Calculations on LiFeCl4 in Fdd2 with r2SCAN+U yield a net magnetic moment μ of 0.00 μB/atom.

Calculations on MnNiCl4 in Fdd2 with r²SCAN yield a volume of 20.5 Å³/atom.

Calculations on FeSbO4 in P21/c with a test of r2SCAN+rVV10's magnetic order (no splitting calculated) yield an average altermagnetic spin splitting (HSE06) of 0.000 eV.

With PBE+U, we obtain for Cr2SbO6 in P42/mnm a theoretical E_gap of 0.00 eV.

With HSE06 with spin-orbit coupling, we obtain for Pb2Rb2O3 in R32 a theoretical E_gap of 1.76 eV.

Calculations on PtK2Sb in Cmcm with r2SCAN+rVV10 yield a mass per unit volume of 5.43 g/cc, an energy above the lowest-energy combination of other phases of 67 meV atom⁻¹, an E_coh of 3.15 eV/atom and a N(E_F) of 0.48 per eV per atom.

Calculations on Au2AgI3 in P-421m with r2SCAN+rVV10 yield a formation energy of -0.10 eV/atom.

With HSE06, we obtain for Li7SbSi2O10 in C2/m a theoretical E_gap of 5.79 eV.

With r2SCAN+rVV10, we obtain for Zr3Te4 in R-3m a volume of 26.9 Å³/atom.

Calculations on GdThTe6 in Amm2 with r2SCAN+rVV10 yield a mass per unit volume of 7.72 g/cc, an energy above the lowest-energy combination of other phases of 4 meV atom⁻¹, an E_coh of 4.33 eV/atom and a N(E_F) of 0.22 per eV per atom.

Calculations on Re2NiO8 in P-3 with PBE yield a theoretical smallest direct gap of 1.66 eV.

Calculations on CdSmCsSe3 in Cmcm with r²SCAN yield a mass per unit volume of 5.31 g/cc and an energy above the lowest-energy combination of other phases of -11 meV atom⁻¹. Measurements on CdSmCsSe3 (Cmcm) find a density of 5.529 g/cm³ (orthorhombic, 153 K, calculated from X-ray cell).